Within hybrid DFT (HSE06), Pd replacing Ga in CuAu-I ordered InGaAs2 (atomically ordered alloy, global-minimum geometry for each charge state q) (remark: the spin is unsure; a charge isn't stable at this strain; not checked against measurements) is found to have a (+1/0) charge transition level above the VBM at -2% biaxial strain in the (001) plane of -0.005 eV, a (+1/0) charge transition level above the VBM at +2% biaxial strain in the (001) plane of -0.005 eV and a thermodynamic transition level (+1/0) relative to the valence band maximum, uniaxial stress along [100] (tetragonal axes) giving -1% strain, energetically preferred orientation of -0.004 eV.
Within hybrid DFT (HSE06), Ti on In's site in zinc-blende InP [F-43m] (net spin 0 μB at charge +1 and 1 μB at charge 0) (remark: such values missed their lab check) is found to have a structural relaxation energy of the q = +1 state from the atomic positions of the q = 0 state of 0.20 eV, a Huang-Rhys parameter for charge state +1, from the relaxed geometry of charge state 0 of 7.4, an effective harmonic phonon energy of the q = +1 potential energy curve in the +1/0 configuration coordinate diagram of 25 meV, a structural relaxation energy of the q = 0 state from the atomic positions of the q = +1 state of 0.20 eV, a Huang-Rhys parameter for charge state 0, from the relaxed geometry of charge state +1 of 7.4 and an effective harmonic phonon energy of the q = 0 potential energy curve in the +1/0 configuration coordinate diagram of 25 meV.
Within r2SCAN+rVV10, rock salt ZnO with Li on 16.7% of the cation sites and Y on 16.7% of the cation sites (stress-free, one quasi-random Zn32Li8Y8O48 cell) is found to have an ECN(O) of 5.6 and an average bond length of O of 2.156 angstrom.
Within harmonic transition-state theory on r2SCAN+rVV10//rev-vdW-DF2, adsorbed WCl6 reacting with adsorbed Si to give adsorbed WCl5 plus adsorbed SiCl on the Si-terminated (112) surface of tetragonal WSi2 precovered with 14.5 Si per nm² (surface cell area 1.24 nm²) (remark: the same calculation in rev-vdW-DF2 missed its lab check on clean surfaces' barriers; the layer rearranges into a lower form than its reference; an adsorbed state may be short-lived; the surface itself rearranges; the search may have missed a lower arrangement of the layer) is found to have a log10 of the forward rate constant in s⁻¹ at 200 °C, per site at unit coverages of 1.5, a log10 of the forward rate constant in s⁻¹ at 300 °C, per site at unit coverages of 3.5 and a log10 of the forward rate constant in s⁻¹ at 400 °C, per site at unit coverages of 4.9.
Within HSE06 on r2SCAN geometries, an O atom (bonded to 3 In and 1 Ga; to 2 In and 2 Ga without the defect; 2.82 Å from the defect) at interstitial H (charge -1; as a hydroxyl; nearest metals Ga at 2.3 Å, In at 2.6 Å, In at 2.8 Å, Ga at 3.0 Å and In at 3.3 Å) in amorphous In-Ga oxide (In:Ga = 3:1) (remark: such values missed their lab check; a learned potential made the glass; the structure isn't a minimum in HSE06; it may ionize in a larger cell; metals trap two of the electrons, and in HSE06 such forms are almost never as stable as charge +1; includes a lasting rearrangement of the glass) is found to have a ¹⁷O quadrupolar coupling constant C_Q of -3.61 MHz.
H2SO5 oxidation of the Ge–Ge linkage of Ge(GeH3)3-GeH3 (a molecular model of germanium) in water (3 extra waters included explicitly, relative to the preassociated etchant at 1 M, single-step oxidation path) was studied in LC-ωPBE-D3(BJ)/SMD//B3LYP-D4 (remark: this method missed its lab check; ωB97M-V's barriers for Ge and SiGe are far above those from measured etch rates), where its Δ‡G at 25 °C (greatest increase from the reactants or any preceding local minimum) equals 163.5 kJ/mol and its log10 of the per-bond transition state theory rate in s⁻¹ at 25 °C with 1 M preformed etchant complex equals -15.9.
Within one-shot HSE06 on r2SCAN+rVV10 orbitals and geometries, a freestanding (100)-oriented cubic fluorite CeO2 (Fm-3m) film 6 cation layers thick (Cl substituted for O at 2 Cl per O, 1 O replaced per 29 Å² on each face) (remark: this method missed its lab check; the k-mesh can miss a band edge) is found to have an ionization energy (IE) from the bulk VBM to the mean vacuum level of the two faces of 9.58 eV.
An In atom (bonded to 5 O; 3.82 Å from the defect) at an O vacancy holding two H (charge 0; as two H on metals; the missing O was bonded to 1 In and 3 Zn; nearest metals Zn at 1.8 Å, In at 1.9 Å, Zn at 2.0 Å, Zn at 3.2 Å and Zn at 3.2 Å) in amorphous InGaZnO4 of low density (4.75 g/cm³) was studied in LAK on r2SCAN geometries (remark: such values missed their lab check, which had only other elements; a learned potential made the glass; includes a lasting rearrangement of the glass; the sign means little, as η is near 1), where its ¹¹⁵In quadrupolar coupling constant C_Q equals 68 MHz.
Within r2SCAN on HSE06 geometries, a defect pair of Y replacing Ti and Y replacing Ti in anatase TiO2 [I4_1/amd] (charge -1, spin 1/2, about C1 symmetry, nucleus: O with 3 Ti at 1.91 to 1.99 Å, 2.6 Å from the atom with the most spin) is found to have a spin-up minus spin-down electron count in the atom's Voronoi cell of 0.056 electrons.
Within DD-RSH-CAM, Sn replacing Se in MgZn3Se4 [P-43m] (atomically ordered alloy) is found to have a (+/0) level relative to the valence band maximum of 1.57 eV, a (+/0) level's depth below the conduction band minimum of 1.81 eV, a (0/-) level relative to the valence band maximum of 2.33 eV and a (0/-) level's depth below the conduction band minimum of 1.04 eV.
the Si–N bond-breaking reaction between OH⁻ and a cluster mimicking silicon nitride (SiF3-N(SiH3)2) under aqueous conditions (with 4 extra explicit water molecules and 1 M etchant, via an associative route) was studied in ωB97M-V/SMD//B3LYP-D4 (remark: this method missed its lab check; a structure keeps a stray imaginary mode), where its free energy of intermediate 1 (adduct) at 25 °C with respect to the separated reactants equals -0.5 kJ/mol.
A defect pair of Ta replacing Hf and Sr replacing Hf in HfZrO4 [Pc] (polar orthorhombic phase, Hf and Zr in alternate (001) planes, charge 0, spin 1/2, about C1 symmetry, nucleus: Sr with 8 O at 2.32 to 3.05 Å, part of the defect, 2.33 Å from the atom with the most spin) was studied in r2SCAN on HSE06 geometries (remark: this charge is never the stable one; the isotropic part lacks core polarization), where its isotropic ⁸⁷Sr hyperfine coupling constant equals -24.3 MHz and its axial hyperfine constant b(⁸⁷Sr) (with A∥ = a + 2b) equals -6.93 MHz.
The band of the wag of CH2 bonded to C and two Rh (one mode per cell) at the reacting site before the step Et* + H* → C2H6 (earlier: C2H6 dissociates at a bond to H) on bare rhodium (111) substrate (cell area 1.0 nm²) was studied in DFT-PBEsol (remark: not checked against measurements), where its surface-normal component of the infrared intensity per cell equals 0.7 km/mol.
Within r2SCAN+rVV10 with HSE06 band edges, Sr replacing Ge in alpha-GeSe is found to have an only stable charge state of 0.00 e.
Within transition-state theory on rev-vdW-DF2 with r2SCAN+rVV10's prefactor, a S monomer on bare TiC(100) (remark: the same calculation in r2SCAN+rVV10 missed its lab check on barriers) is found to have a site-to-site jump frequency per path along the easiest direction at 25 °C of 0.91 s⁻¹, a site-to-site jump frequency per path along the easiest direction at 100 °C of 220 s⁻¹, a site-to-site jump frequency per path along the easiest direction at 250 °C of 120000 s⁻¹ and a site-to-site jump frequency per path along the easiest direction at 400 °C of 3.7e+06 s⁻¹.
Within PBEsol ΔSCF on r2SCAN+rVV10 geometries, a surface N atom (bonded to 4 Ta, and to C of the adsorbate; 0.3 Å above the adsorbate-free surface's top heavy atom) beside intact adsorbed EtCOOH on clean (100) facet of the cubic polymorph of TaN (distorted structure) (adsorbate coverage of 0.65 per nm²) (remark: its lab check passed, but had no case like this; the thin slab distorts; the surface is metastable, as it has a lower form; the slab is probably too thin, so it may be 0.4 eV off; at best metastable, as a reacted form is lower) is found to have a binding energy of the N 1s photoemission line (zero at the Fermi level, calibrated using one measured line) of 398.72 eV and a N 1s binding energy shift relative to the substrate peak of 0.09 eV.
Within TASK, an O vacancy near the interface of amorphous HfO2 on one-layer WS2 (at a depth of 4.3 Å in amorphous HfO2 from interface 2, 4-fold coordinated by Hf) (remark: one site in one model; includes a wider rearrangement of the stack; not converged with the cell's size; a lower structure may be missing; the same calculation in HSE06 missed its lab check) is found to have a spacing of the (q/q−1) and (q+1/q) charge transition levels, U_eff = ε(q/q−1) − ε(q+1/q), at q = +1 of -0.79 eV.
Within ωB97M-V/SMD//B3LYP-D4, the transition state in the aqueous cleavage of the Si-Ge bond of SiH3-GeH3 (a cluster model of SiGe) by acid hydrolysis with H3O⁺ (3 further explicit waters, etchant at 1 mol/L, direct path with no adduct; at this point: Si-O forms, Si-Ge breaks and 2 H transfers) is found to have a Wiberg bond order between the central Si and the leaving Ge of 0.29, an IAO-derived charge of the silicon center of 0.88 e, an IAO atomic charge on the departing Ge atom of -0.24 e and a Si-O Wiberg bond order (forming bond) of 0.53.
the reaction chd* → cyclo[CH2CHCHCHCHCH]* + H* on Mo(110) precovered with 2.3 (EtCp) per nm² (1.75 nm² cell, chd: 1,3-cyclohexadiene) was studied in harmonic transition-state theory on RPBE//rev-vdW-DF2 (remark: any barrier to entering the layer is left out; may be too fast, as any rise to the separated fragments isn't counted), where its log10 of the probability of reaction per impinging gas molecule at 300 °C, provided the layer does not block it equals -18.3.
Within hybrid DFT (HSE06), nitrogen vacancy near the interface of (1-100)-oriented GaN with Si3N4 (molecular N2 reference state, Fermi level at E_v of GaN, site bonded to 3 Si lying 4.1 Å into amorphous Si3N4 from interface 2) (remark: one site in one model; not checked against measurements) is found to have a formation energy, charge state +1 of 0.34 eV, a formation energy, charge state 0 of 4.22 eV and a formation energy, charge state -1 of 7.97 eV.
Within rev-vdW-DF2, SiH3N(CH3)2(ads) → N(CH3)2(ads) + SiH3(ads) on the Si-terminated (110) surface of Mo3Si at a CO precoverage of 3.0 nm⁻² (surface cell area 1.35 nm²) (remark: this method missed its lab check on clean surfaces' barriers) is found to have an activation energy (E_a) relative to the adsorbed reactant state of 1.54 eV, an apparent activation energy relative to the gas-phase reactant of -0.76 eV and a TS energy shift, covered minus clean surface, gas-referenced of -0.03 eV.
Within harmonic transition-state theory on r2SCAN+rVV10//rev-vdW-DF2, the reaction cyclo[CH(SiH3)CHCHCHCH]* → (Cp)* + SiH3* on Si-terminated ZrSi2(021) (axes c < a < b) (remark: the same calculation in rev-vdW-DF2 missed its lab check on barriers) is found to have a log₁₀ of the forward rate constant k_f (s⁻¹) at 200 °C of 2.1, a log₁₀ of the forward rate constant k_f (s⁻¹) at 300 °C of 4.0, a log₁₀ of the forward rate constant k_f (s⁻¹) at 400 °C of 5.2, a 300 °C reverse rate constant per site at unit coverages, log10(k/s⁻¹) of -3.0 and a log10 of the reactive sticking coefficient at 300 °C of -1.0.
An O atom (of a hydroxyl; neighbours In at 2.13 Å (which has 6 O), In at 2.24 Å (6 O); H at 0.975 Å; 0.98 Å from the defect) at interstitial H (charge +1; as a hydroxyl; nearest metals In at 2.6 Å, In at 2.6 Å, In at 2.8 Å, Zn at 2.9 Å and Zn at 3.1 Å) in amorphous In-Zn-O with In:Zn = 1:1 (spectrum broadened by 1 eV, photon energies calibrated using the experimental ZnO peak) was studied in r2SCAN with half a core hole (remark: not checked against measurements; a learned potential made the glass), where its X-ray absorption cross-section σ at O K-edge peak 1 of 3 equals 0.65 Mb, its absolute height of the 2nd of 3 peaks in the oxygen K-edge absorption spectrum equals 1.36 Mb and its maximum cross-section of the 3rd of 3 peaks in the O K-edge absorption spectrum equals 0.40 Mb.
Within PBEsol on rescaled r2SCAN geometries, I trapped at a vacancy of Ni in Ni2Al3 [P-3m1] (remark: not checked against measurements; the lowest interstitial has a host atom off its site, which may take a high barrier to reach; in the undisturbed crystal it would dissolve less, bind to vacancies much more strongly and perhaps move faster) is found to have a log10 of the vacancy concentration per host atom required to trap 50% of the I at 100 °C of -16.4, a log10 of the vacancy concentration per host atom required to trap 50% of the I at 400 °C of -9.1 and a log10 of the vacancy concentration per host atom required to trap 50% of the I at 800 °C of -5.6.